crystal, space group, case, functional, remark, result, lab value
cubic yttrium sesquioxide, -, "Fe on the Y site, on the Y site with 6 O neighbours at a mean 2.28 Å, net spin 4 μB at charge +1 and 5 μB at charge 0", DD-r2SCAN, -, E(+/0) - E_VBM 1.22 eV; donor ionization energy (+/0) 5.60 eV, -
MgZnSe2, P-4m2, "Gd on Mg's site, an ordered alloy", r2SCAN+rVV10 with HSE06 band edges + a hydrogenic model with r2SCAN's band mass, the host's gap may be too narrow; this method missed its lab check; 4f levels left out, E(+/0) - E_VBM 2.90 eV; donor ionization energy (+/0) 0.04 eV, -
hafnium(IV) silicate, I41/amd, "Ge on the Hf site, net spin 1 μB at charge +1 and 0 μB at charge 0", HSE06 hybrid DFT, -, E(+/0) - E_VBM 0.52 eV; donor ionization energy (+/0) 6.73 eV, -
Ir_i in amorphous CaMgSi2O6, -, mean over cells' lowest sites, HSE06 on r2SCAN geometries, not checked against measurements; a learned potential made the glass, E(3+/2+) - E_VBM 2.57 eV; E(2+/+) - E_VBM 2.72 eV; E(+/0) - E_VBM 3.41 eV; acceptor ionization energy (0/-) 3.53 eV, -
interstitial Ag in porous organosilicate glass (SiCOH) (methyl:Si ratio 2:3), -, mean over cells' lowest sites, PBEsol on r2SCAN geometries, not checked against measurements; the glass is a bond-switching model; inside a band, E(2+/+) - E_VBM -0.86 eV, -
cubic gallium monoarsenide, -, "N interstitial defect, net spin 0 μB at charge +1 and 1 μB at charge 0, in a metastable form at charge +1", HSE06 hybrid DFT, -, E(+/0) - E_VBM 0.01 eV; donor ionization energy (+/0) 1.34 eV, -
hafnium(IV) oxide, Pca21, "N on the O site, on the O site with 3 Hf neighbours at a mean 2.10 Å, net spin 1 μB at charge +2 and 0 μB at charge +1, in a metastable form at charge +1", HSE06 hybrid DFT, -, E(2+/+) - E_VBM 2.10 eV; E_CBM - E(2+/+) 3.99 eV, -
trigonal yttrium oxide fluoride, -, Br on the F site, r2SCAN with HSE06 band edges + a polaron self-interaction correction, a charge may not be stable; the host's gap may be too narrow, E(+/0) - E_VBM 1.32 eV; donor ionization energy (+/0) 5.32 eV, -
diamond-cubic Ge, Fd-3m, Ti on Ge's site, G0W0 from r2SCAN + r2SCAN relaxation energies, "an unsure finite-size correction; spin-orbit coupling matters here, and is left out; less sure for a partly filled d or f shell; not converged with the cell's size; not checked against measurements", acceptor ionization energy (0/-) 0.70 eV, "Ge (Fd-3m): defect level above the valence band = 0.028 eV (for Ti, single acceptor 0/-, substitutional, corrected for Poole-Frenkel effect, DLTS)"
ordered In0.125Al0.875N, Cm, "K on the In site, an ordered alloy", HSE06 hybrid DFT, the host's gap may be too narrow, E(2+/+) - E_VBM 0.57 eV; E_CBM - E(2+/+) 3.97 eV; E(+/0) - E_VBM 1.17 eV; donor ionization energy (+/0) 3.37 eV; acceptor ionization energy (0/-) 1.76 eV; E_CBM - E(0/-) 2.78 eV, -
B interstitial inside the layer of free-standing monolayer 1T-PtSe2, -, -, r2SCAN+rVV10, such values missed their lab check, E(+/0) - E_VBM 0.25 eV; donor ionization energy (+/0) 1.32 eV; absolute (+1/0) transition level (vacuum level = 0) -5.70 eV; acceptor ionization energy (0/-) 1.27 eV; E_CBM - E(0/-) 0.30 eV; absolute (0/-1) transition level (vacuum level = 0) -4.68 eV, -
ordered Hf0.5Zr0.5O2, P-1, "Ag interstitial defect, an ordered alloy", HSE06 hybrid DFT, a lower state may be missing; the carriers may be the host's own; less sure for a partly filled d or f shell; the host's gap may be too narrow; this method missed its lab check, E(3+/2+) - E_VBM 1.19 eV; E_CBM - E(3+/2+) 4.26 eV; E(2+/+) - E_VBM 1.56 eV; E_CBM - E(2+/+) 3.89 eV; E(+/-) - E_VBM 4.71 eV; E_CBM - E(+/-) 0.74 eV, -
rutile magnesium difluoride, -, Au on the Mg site, HSE06 hybrid DFT, "spin-orbit coupling matters here, and is left out; less sure for a partly filled d or f shell; the carriers may be the host's own; a charge may not be stable; the host's gap may be too narrow", E(2+/+) - E_VBM 0.95 eV; E_CBM - E(2+/+) 8.51 eV, -
alpha-gallium sesquioxide, -, S on the O site, HSE06 hybrid DFT, a charge may not be stable; the host's gap may be too narrow, E(5+/4+) - E_VBM 1.44 eV; E_CBM - E(5+/4+) 3.20 eV, -
an adatom of Hf on free-standing monolayer 1T-SnS2, -, -, r2SCAN+rVV10 with spin–orbit coupling, "depends on the cell's size; the adatom has sunk in, nearly as a split interstitial; the same atoms are lower as another defect; such values missed their lab check", E(+/0) - E_VBM 1.43 eV; donor ionization energy (+/0) 0.53 eV; absolute (+1/0) transition level (vacuum level = 0) -5.68 eV, -
monoclinic zirconium(IV) oxide, -, "Y on the Zr site, net spin 2 μB at charge +1 and 1 μB at charge 0, in a metastable form at charge 0", HSE06 hybrid DFT, the same atoms are lower as another defect; the host itself traps this carrier about as well, E(+/0) - E_VBM 0.44 eV; donor ionization energy (+/0) 4.85 eV, -
α-gallium mononitride, -, "complex formed by As on the N site and Li on the Ga site, in its lowest form at each charge", HSEsol, not checked against measurements, E(-/2-) - E_VBM 2.19 eV; pressure coefficient of ε(-1/-2) − EV 14 meV/GPa; pressure coefficient of EC − ε(-1/-2) 22 meV/GPa, -
3C-carborundum, -, "Cu on the Si site, net spin 3 μB at charge 0 and 2 μB at charge -1", DD-r2SCAN, the spin is unsure, acceptor ionization energy (0/-) 1.52 eV; E_CBM - E(0/-) 1.08 eV, -
ZnTe, F-43m, Nb on Zn's site, r2SCAN+rVV10 with HSE06 band edges, "spin-orbit coupling matters here, and is left out; less sure for a partly filled d or f shell; a charge may not be stable", acceptor ionization energy (0/-) 2.28 eV; E_CBM - E(0/-) 0.04 eV, -
B1 magnesium monoxide, -, "C on the O site, net spin 1 μB at charge +3 and 2 μB at charge +2, in a metastable form at charge +2", HSE06 hybrid DFT, it has rearranged away from the named sites; one charge is never the lowest (negative U), E(3+/2+) - E_VBM 4.01 eV; E_CBM - E(3+/2+) 2.53 eV, -
ordered Ga0.5Al0.5Sb, P-4m2, "P on the Ga site, an ordered alloy", HSE06 hybrid DFT, "a charge may not be stable; spin-orbit coupling matters here, and is left out", E(2+/+) - E_VBM 0.28 eV; E_CBM - E(2+/+) 0.81 eV, -
ordered AlSb0.5As0.5, P-4m2, "Ge on the As site, an ordered alloy", r2SCAN+rVV10 with HSE06 band edges, "spin-orbit coupling matters here, and is left out; may be too deep; only probably shallow; this method missed its lab check", acceptor ionization energy (0/-) 0.12 eV; E_CBM - E(0/-) 1.22 eV, -
tetragonal strontium titanium trioxide, I4/mcm, "Ru on the Ti site, net spin 2 μB at charge +2 and 3 μB at charge +1", r2SCAN meta-GGA, depends on the cell's size; the host itself traps this carrier about as well; may include a distortion of the host itself; this method missed its lab check, E(2+/+) - E_VBM 0.13 eV; E_CBM - E(2+/+) 2.17 eV, -
InAlP2, P-4m2, Cd on Al's site, r2SCAN with HSE06 band edges, may be too deep; only probably shallow; this method missed its lab check, acceptor ionization energy (0/-) 0.10 eV; E_CBM - E(0/-) 2.16 eV, -
bixbyite diindium trioxide, Ia-3, "complex formed by N on the O site and a H interstitial defect, net spin 1 μB at charge +3 and 0 μB at charge +2, in a metastable form at charge +3", DD-r2SCAN, it has rearranged away from the named sites; one charge is never the lowest (negative U); the pair isn't bound at some charges, E(3+/2+) - E_VBM 1.08 eV; E_CBM - E(3+/2+) 2.44 eV, -
zinc-blende Si0.5Ge0.5, F-43m, "Ir on the Si site, an ordered alloy, net spin 0 μB at charge +1 and 1 μB at charge 0", HISS, this method missed its lab check, E(+/0) - E_VBM 0.62 eV; donor ionization energy (+/0) 0.73 eV, -
orthorhombic germanium(II) selenide, -, Mn interstitial defect, DD-RSH-CAM, a lower state may be missing; less sure for a partly filled d or f shell; this method missed its lab check, E(2+/0) - E_VBM 0.79 eV; E_CBM - E(2+/0) 0.52 eV, -
ordered Mg0.75Cd0.25Te, P-43m, "Sn on the Mg site, an ordered alloy", G0W0 from r2SCAN + r2SCAN+rVV10 relaxation energies, "spin-orbit coupling matters here, and is left out; the host's gap may be too narrow; not converged with the cell's size; not checked against measurements", E(2+/+) - E_VBM 1.14 eV; E(+/0) - E_VBM 1.53 eV, -
substitutional F at the S site in a freestanding 2H-WS2 monolayer under a tensile biaxial strain of 2%, -, -, dielectric-dependent range-separated hybrid r2SCAN, a charge is only barely stable; such values missed their lab check, acceptor ionization energy (0/-) 2.40 eV; E_CBM - E(0/-) 0.02 eV; absolute (0/-1) transition level (vacuum level = 0) -3.92 eV, -
extra Sc atom in hydrogenated amorphous silicon carbide (SiC:H) with 42% H, -, mean over cells' lowest sites, r2SCAN+rVV10 on r2SCAN geometries, not checked against measurements; the glass is a bond-switching model; charge or spin leaves the guest in some cells, E(+/0) - E_VBM 1.34 eV, -
carbon, Fd-3m, "complex formed by a substitutional Be atom and a H interstitial defect, net spin 1 μB at charge 0 and 0 μB at charge -1", HSE06 hybrid DFT, -, acceptor ionization energy (0/-) 0.78 eV; E_CBM - E(0/-) 4.51 eV, -
3C-gallium monophosphide, -, "Nb on the Ga site, in its lowest form at each charge", DD-r2SCAN, the spin is unsure; not checked against measurements, acceptor ionization energy (0/-) 2.19 eV; pressure coefficient of ε(0/-1) − EV -8 meV/GPa; pressure coefficient of EC − ε(0/-1) -10 meV/GPa, -